| compound | symmetry | theory | onset of opposite-spin states below the top of the valence band [eV] | spin splitting between the conduction band edges [eV] |
|---|---|---|---|---|
| triclinic CrNb3Se6 | P1, No. 1 | r²SCAN | 0.09 | 0.45 |
| triclinic KLiNp2Br8 | P-1, No. 2 | r²SCAN+U | 1.31 | 0.73 |
| monoclinic Mg5FeCl12 | C2/m, No. 12 | r²SCAN+U+rVV10 | 0.71 | 1.95 |
| rhombohedral Tl4Ce3PuSe8 | R-3m, No. 166 | r²SCAN+rVV10 | 0.66 | 1.13 |
| Na2Cr2US6 | C2/m | r²SCAN | 1.37 | 0.89 |
| Ag2BiF6 | C2/m | r²SCAN | 0.30 | 3.43 |
| C13H13Cl2CuN3OS | P-1 | r²SCAN+rVV10 | 0.01 | 1.68 |
| triclinic C26H24CoF2N8O10 | P-1, No. 2 | r²SCAN+rVV10 | 0.58 | 0.04 |
| triclinic C24H22CuN4O8 | P-1, No. 2 | r²SCAN+rVV10 | 0.38 | 0.93 |
| tetragonal Fr3MoF8 | I-42m, No. 121 | r²SCAN+U | 1.59 | 0.41 |
| monoclinic USn2F8 | C2/m, No. 12 | r²SCAN+rVV10 | 1.81 | 0.95 |
| C14H16FeN2O6 | P21/c | r²SCAN+rVV10 | 1.19 | 0.17 |
| InGa2NpI6 | R3 | r²SCAN+U | 0.11 | 0.60 |
| monoclinic CsTlPuCl6 | Cc, No. 9 | r²SCAN+U | 0.42 | 1.08 |
| monoclinic CeAgP4O12 | P2_1/c, No. 14 | r²SCAN+U | 1.72 | 0.60 |
| orthorhombic K2UCl5 | Pnma, No. 62 | r²SCAN+U | 2.93 | 0.67 |